{"formula": "triclinic LiMn2(PO4)2·2H2O", "sg": "#1", "xc": "r2SCAN+U shifted to the HSE06 gap", "computed offset of the absorption onset above the band gap [eV]": 0.03, "lowest photon energy with direct absorption coefficient α_dir ≥ 10 μm⁻¹ [eV]": 4.30, "direct-transition absorption coefficient α(589 nm) [per μm]": 0.00, "ideal solar cell efficiency for a 0.5 μm thick absorber with direct absorption only [%]": 7.3}
{"formula": "Tl2VI4Cl2", "sg": "C2/m", "xc": "r2SCAN+U+rVV10 shifted to the HSE06 gap", "computed offset of the absorption onset above the band gap [eV]": 0.08, "lowest photon energy with direct absorption coefficient α_dir ≥ 10 μm⁻¹ [eV]": 1.54, "direct-transition absorption coefficient α(589 nm) [per μm]": 14, "ideal solar cell efficiency for a 0.5 μm thick absorber with direct absorption only [%]": 31.1}